At the HSE06 level, InCuZnMgS4 [I-4, no. 82] (remark: doubtful: it includes the strain energy of another functional's geometry) shows a ΔE_mix vs. I-42m Mg2CuInS4 and I-42m Zn2CuInS4 of 0.773 meV/atom.